harmonic transition-state theory on RPBE//rev-vdW-DF2 predicts that the reaction AlH3(N(CH3)3)* → AlH3* + N(CH3)3* on Al-terminated θ-CuAl2(001) precovered with 8.2 Cl per nm² (1.46 nm² cell) (remark: the surface itself rearranges; no saddle, and the path may rise further; may be too fast, as any rise to the separated fragments isn't counted) has a log10 of the forward rate constant in s⁻¹ (200 °C) of 6.3, a log10 of the forward rate constant in s⁻¹ (300 °C) of 7.7 and a log10 of the forward rate constant in s⁻¹ (400 °C) of 8.7.

r2SCAN+rVV10 gives the reaction H2O(g) → O(surface) + H2(g) on originally adsorbate-free Ge(100) with buckled dimer rows in p(2×2) order, with 6.3 O nm⁻² added by adsorption (1.28 nm² cell) (remark: this method missed its lab check on metals; a rebuilt layer, which a real surface needn't reach) a mean reaction energy (from zero up to this coverage) of -0.28 eV.

r²SCAN gives polar orthorhombic (space group No. 29) ZrO2 with Ca on 3.12% of cation sites, compensating V_O on 1.56% and uncompensated V_O on 1.56% of O sites (stress-free, one quasi-random Zr31CaO62 cell, uniform polarization reversal with oxygen crossing the cation planes, through Pbcm) (remark: the same calculation in r2SCAN+rVV10 missed its lab check; real films switch at far lower fields) an intrinsic coercive field from the path's steepest slope (forward) of 14.7 MV/cm and an intrinsic coercive field from the path's steepest slope (backward) of 14.6 MV/cm.

r2SCAN+rVV10//rev-vdW-DF2 predicts that the reaction C2* → 2 C* on Si-terminated MnP-type RhSi(011) (axes b < a < c) (remark: the same calculation in rev-vdW-DF2 missed its lab check; the surface itself rearranges) has an activation barrier from the adsorbed reactant of 3.04 eV.

PW6B95-D3(BJ)//ωB97X-D3(BJ) predicts that the gas-phase silylation Ir(EtCp)(cod) + SiH4 → Ir(SiH3)(cod) + EtCpH (EtCpH: 1-ethylcyclopentadiene, cod: 1,5-cyclooctadiene) (remark: not checked against measurements) has a transition-state enthalpy at 298 K (relative to the separated reactants, singlet path, step 1 of 2) of 97.9 kJ/mol.

r2SCAN-D4//PBE0-D3(BJ) predicts that the gas-phase reaction SiBr(CH3)3 → SiBr(CH3)2 + CH3 (remark: not checked against measurements) has a reaction enthalpy at 298 K of 354.8 kJ/mol.

r²SCAN predicts that polar orthorhombic (Pca21) Hf0.5Zr0.5O2 with Ti on 6.25% of the cation sites ((001) film at -1% biaxial strain, one quasi-random Hf15Zr15Ti2O64 cell) (remark: not checked against measurements) has a mean static permittivity (at fixed strain) of 25.0, a static permittivity normal to the film (at fixed strain) of 26.6, a mean optical permittivity of 5.00, a static permittivity along the long axis a (at fixed strain) of 21.6, a static permittivity along b (at fixed strain) of 26.8 and a static permittivity along the polar axis c (at fixed strain) of 26.6.

r2SCAN+rVV10 gives one Xe atom in organosilicate glass (SiCOH) with 25% of its bridges as Si-CH2-Si (Si32C16O48H32 model) (at one cell's bottleneck, in a ring of 11 Si, 3 C and 8 O atoms, centred 1.23 Å from the nearest atom of the undisturbed glass, closest contact Xe to H 2.44 Å) (remark: the glass is a bond-switching model) a length of the hop over the barrier of 7.9 Å, a largest net move of an atom of the glass in the hop over the barrier of 0.2 Å, a barrier of that single hop from its shallower side (at coarser settings) of 2.64 eV and a barrier of that single hop from its deeper side (at coarser settings) of 2.79 eV.

LDA on r2SCAN+rVV10 geometries predicts that the 180° domain wall on (010) in polar orthorhombic (Pca21) ZrO2 (with the tetragonal pattern reversed and the polar layers shifted by half a cell, strained across the polar axis by +1.5% along a and 0% along b) (remark: not checked against measurements) has a wall energy of 272.9 mJ/m² and a barrier for the whole wall to move one step (with oxygen staying in its cation tetrahedron) of 504.6 mJ/m².

PBEsol + dilute-defect thermodynamics gives vanadium trialuminide in I4/mmm (0.2 at.% excess Al, D022 structure) (remark: the same calculation in r2SCAN missed its lab check on diffusion in compounds; a lower path may exist) an effective activation energy at 300 °C of diffusion by the V interstitial, formation plus migration (in the basal plane) of 7.09 eV.

HSE06 (partly with r2SCAN force constants) + T-matrix and Boltzmann transport gives indium-site tin in indium mononitride (charge +1, no free-carrier scattering, 1e20 defects/cm³, averaged over directions) (remark: the same calculation in r2SCAN missed its lab check on dopants that give free carriers; the defect's scattering is probably a little low) a lattice thermal conductivity at 200 K of 173 W/(m K), a lattice thermal conductivity at 400 K of 77.9 W/(m K) and a lattice thermal conductivity at 600 K of 49.0 W/(m K).

optB88-vdW//rev-vdW-DF2 predicts that MoBr4 adsorbed on Mo(110) precovered with 23.2 B per nm² (1.12 nm² cell) (remark: the same calculation in rev-vdW-DF2 missed its lab check on clean surfaces) has an adsorption energy (negative if bound) of -0.81 eV.